Simulation summary

We ran binary-encounter-Bethe (BEB) theory on G0W0 levels//ωB97X-D3(BJ) on gaseous TiH4 (name: titanium tetrahydride) (remark: not checked against measurements) and found that its peak total electron-impact ionization cross section is 5.90 Å² and its electron energy at the peak of the ionization cross section is 67 eV.

When the aqueous reaction H3PO4 + Sc(OH)2(NHScF(OH)(H2O))(H2O) → ScF(OH)(OP(O)(OH)2)(H2O) + Sc(OH)2(NH2)(H2O) (undissociated molecules at 1 mol/L in pure water, no explicit solvent) is calculated with DLPNO-CCSD(T)/CBS//B3LYP-D4 plus ωB97M-V/SMD solvation (remark: checked against only a few measurements), the Gibbs energy of reaction at 25 °C is -101.3 kJ/mol.

We ran DFT (r2SCAN) on oxygen interstitial (O_i) in a-InGaZnO4 quenched at a rate of 3 K/ps (at a site where it rests at charge 0 as a peroxide ion, with O bonded to In at 2.19 Å, In at 2.22 Å, Zn at 2.26 Å, and O bonded to Ga at 2.10 Å, Zn at 2.11 Å, Fermi level at the conduction band minimum, against ½O2) (remark: a learned potential made the glass; not checked against measurements, and a related check on crystals missed; a single hole may be bound too weakly; one site in one model) and found that its formation energy (charge -1) is -0.13 eV.

We ran r2SCAN+rVV10 on initially clean GaN(10-10) with 3.0 nm⁻² of N replaced, each by 3 Br (surface unit cell of 0.99 nm²) (remark: a rebuilt layer, which a real surface needn't reach) and found that its mean Bader charge (added Br bonded to 2 Ga) is -0.51 e and its mean Br-Ga bond length (added Br bonded to 2 Ga) is 2.476 Å.